DFT results

Calculations on a neutral vacancy on the antimony sublattice (VSb) in RbK2SbBr6 [R3, no. 146] (40-atom cell, from the pure elements) with r2SCAN+D3(BJ) yield a formation energy of 5.15 eV.

With r2SCAN, we obtain for a neutral As interstitial in B6P3AsSb2 [Cm] (36-atom cell, from the pure elements) a formation energy of 6.43 eV.

With HSE06, we obtain for a neutral vacancy on the rhodium sublattice (VRh) (12-fold site) in SrRh6GeAs3 [P-6m2, no. 187] (33-atom cell, from the pure elements) (remark: doubtful: it includes the strain energy of another functional's geometry) a formation energy of 1.53 eV.

Calculations on neutral antisite gallium on the antimony sublattice (GaSb) in Ba6GaSb2 [P31m, no. 157] (27-atom cell, from the pure elements) with PBEsol yield a formation energy of 1.76 eV.

With PBEsol, we obtain for a neutral gallium interstitial (Ga_{i}) in Ga6Al2N5P3 [Cm, no. 8] (32-atom cell, from the pure elements) a formation energy of 3.82 eV.

With r2SCAN, we obtain for neutral antisite silicon on the copper sublattice (SiCu) (site 2 of 3) in Sr2NiCu3Si2 [P3m1, no. 156] (32-atom cell, from the pure elements) a formation energy of -0.30 eV.

Calculations on a neutral O interstitial in CaIrCoSi2 [I-4m2] (25-atom cell, from the pure elements) with r2SCAN+rVV10 yield a formation energy of -1.83 eV.

Calculations on a neutral vacancy on the titanium sublattice (VTi) in TiNiSi4 [C2/m, no. 12] (36-atom cell, from the pure elements) with PBEsol yield a formation energy of 2.97 eV.